Task: estimate the DFT-r2SCAN result for La₂NiAl₄Ge₂ [I4/mmm].
Answer: volume per atom 20.2 Å^3/atom

Task: estimate the DFT-PBEsol result for Lu substituting for Rh in A15 Cr3Rh [Pm-3n] (12.5% Lu) (remark: doubtful).
Answer: net spin magnetic moment per cell 1.597 Bohr magnetons

Task: estimate the DFT-r2SCAN result for the (10-10) surface of Mg2Y3In [P-3m1] (9.1 Å film).
Answer: D(E) averaged from about 0.2 eV below to about 0.2 eV above E_F 1.107 states/eV per atom

Task: estimate the DFT-PBEsol result for v_{S}⁰ in a sheet of Ga₂TeS (32-atom host supercell, chemical potentials taken from the elemental phases).
Answer: energy of formation 2.63 eV

Q: What does WC give for Mg₂Ge₃O₈ [C2/m]?
A: The CBM effective mass is 0.31 m_0.

Q: What does revTPSS give for Ga₄AlAs₃Sb₂ (112̄0) [R3m] (d_slab = 8.3 Å)?
A: The conduction band minimum below the vacuum level is 4.01 eV.

Q: What does DFT-PBEsol give for Ru₆GaGe [P6̄m2] (remark: doubtful: the cell and its end members may not have kept one structure)?
A: The energy of mixing ΔE_mix (reference states: Ru₃Ge and Ru₃Ga, both in space group P63/mmc) is 0.354 meV per atom.

Q: What does DFT-HSE06 give for Cu₃Au₅In [Imm2]?
A: The E_f is -0.09 eV per atom.